{"compound": "RuPdAs", "space_group": "F-43m", "system": "(110) surface, 12.1 Å film", "method": "LDA", "electron work function [eV]": 5.0}
{"compound": "LaAlSi2(11-20) surface", "space_group": "P-3m1", "system": "4.2 Å slab", "method": "HISS+SOC", "electron work function [eV]": 3.8}
{"compound": "Ba5AgZn4(110) surface", "space_group": "P4/mmm", "system": "8.5 Å slab", "method": "r²SCAN", "electron work function [eV]": 2.5}
{"compound": "Y4SiGeS2(100) surface", "space_group": "I-4m2", "system": "8.5 Å slab", "method": "SG4", "electron work function [eV]": 3.5}
{"compound": "Mg2Au4AgAl(11-20) surface", "space_group": "R-3m", "system": "9.1 Å slab", "method": "r²SCAN", "electron work function [eV]": 4.4}
{"compound": "WO2(110) surface", "space_group": "Fm-3m", "system": "6.9 Å slab", "method": "HSE06", "electron work function [eV]": 4.4, "observed": "WO2 (P21/c): work function = 4.95 eV"}
{"compound": "Ag2ZnIn(100) surface", "space_group": "I4/mmm", "system": "4.1 Å slab", "method": "r²SCAN+SOC", "remark": "doubtful", "electron work function [eV]": 4.0}
{"compound": "BaCu2Al", "system": "(10-10) film, approximately 7 Å thick, indexed in the unit cell of the ordered structure", "method": "LDA", "electron work function [eV]": 3.4}
{"compound": "PtGaSi", "system": "(101) film, ~10 Å thick, indexed on the ordered crystal's axes, outermost Ga replaced by Al", "method": "PBEsol", "electron work function [eV]": 4.6}
{"compound": "Ag4SnSb(110) surface", "space_group": "P4/mmm", "system": "10.5 Å slab", "method": "vdW-DF3-opt1", "electron work function [eV]": 4.6}
{"compound": "ZrS3", "system": "substitutional Cl impurity at the S site (3-fold site) in a sheet, x_Cl = 8.33%", "method": "vdW-DF2", "remark": "doubtful", "electron work function [eV]": 6.0}
{"compound": "NiAu2Sb6(11-20) surface", "space_group": "P-31m", "system": "6.8 Å slab", "method": "PBEsol", "remark": "doubtful: this method may have relaxed the cell to another structure than the given one", "electron work function [eV]": 4.7}
{"compound": "HfPdAs", "space_group": "P-62m", "system": "(10-10) surface, 11.5 Å film", "method": "HSE06", "electron work function [eV]": 3.9}
{"compound": "Ta3NbMn2", "system": "(110) film, ≈9-Å-thick layer, film plane {110} in the underlying cubic frame, outermost Mn exchanged for Ti", "method": "r²SCAN", "electron work function [eV]": 4.9}
{"compound": "La3Cu2Zn(110) surface", "space_group": "P4/mmm", "system": "7.7 Å slab", "method": "r²SCAN", "electron work function [eV]": 2.9}
{"compound": "LaAs2", "space_group": "P21/c", "system": "(010) surface, 13.7 Å film", "method": "r²SCAN", "remark": "doubtful", "electron work function [eV]": 3.4}
{"compound": "Mn2GaGe(110) surface", "space_group": "I4mm", "system": "7.7 Å slab", "method": "SCAN+rVV10", "electron work function [eV]": 4.5}
{"compound": "BaGa2Ge2(100) surface", "space_group": "I4/mmm", "system": "17.8 Å slab", "method": "HSE12s", "electron work function [eV]": 3.7}
{"compound": "V2IrTe6(110) surface", "space_group": "C2/m", "system": "7.7 Å slab", "method": "PBEsol", "electron work function [eV]": 4.8}
{"compound": "NbRuNiAl", "space_group": "F-43m", "system": "(110) surface, 8.6 Å film", "method": "r²SCAN", "electron work function [eV]": 4.4}
{"compound": "HfPt2(110) surface", "space_group": "I4/mmm", "system": "12.1 Å slab", "method": "r²SCAN", "electron work function [eV]": 4.4}
{"compound": "TiV2NiSi2", "space_group": "R-3m", "system": "(11-20) surface, 3.7 Å film", "method": "PBEsol", "electron work function [eV]": 5.0}
{"compound": "L12 Ni3Sn(111) surface", "space_group": "Pm-3m", "system": "8.5 Å slab", "method": "PBEsol", "electron work function [eV]": 4.8}
{"compound": "HfTiS2Se2", "system": "Ta substituting for Hf in a sheet, 1 in 6", "method": "PBEsol", "remark": "doubtful", "electron work function [eV]": 5.3}